Simulation summary

Crystal; System; Theory; Remark; Result
α-cristobalite SiO2(101) with 2.4 OSiMe3 and 2.4 OH per nm²; band of the symmetric C-H stretch of CH3 bonded to Si (2 modes per cell) at the reacting site before the step O-H* + SiMe3(NMe2) → O-SiMe3* + HNMe2, 1.6 nm² cell; PBEsol; "not checked against measurements; one of several forms of this termination; rough, from few k-points"; infrared intensity (per cell, summed over both in-plane directions) 2.9 km/mol
amorphous HfO2 with 6.7 OH/nm²; band of the O-H stretch of hydrogen-bonded OH bonded to Hf (one mode per cell) at the reacting site before the step O-H* + MoO2Cl2 → O-MoO2Cl* + HCl, slab model with a cell area of 1.2 nm²; rev-vdW-DF2; one small patch, and a learned potential made the glass; mean length of the stretching bonds 0.981 Å